First-principles data

Fe incorporated on the Zn sublattice in wurtzite zinc monoxide [P63mc, #186] (charge +1, spin 5/2, about C3v symmetry, nucleus: Zn with 4 O at 1.95 to 2.04 Å, 3.24 Å from the atom with the most spin, mean of 3 alike) was studied in DD-PBE0 on HSE06 geometries, where its eQV_zz/h (⁶⁷Zn) equals 14.2 MHz and its N↑ − N↓ in the atom's Voronoi cell equals 0.005 electrons.

Within DD-PBE0 on HSE06 geometries, an indium–oxygen divacancy in indium gallium zinc oxide (InGaZnO4) [P2/m, #10] (Ga and Zn ordered in rows, charge 0, spin 1/2, on the In site with 6 O at a mean 2.19 Å and the O site with 3 In and 1 Zn at a mean 2.12 Å, about Cs symmetry, nucleus: Zn with 5 O at 1.97 to 2.20 Å, 2.02 Å from the atom with the most spin) is found to have an eQV_zz/h (⁶⁷Zn) of -7.58 MHz and a N↑ − N↓ in the atom's Voronoi cell of 0.007 electrons.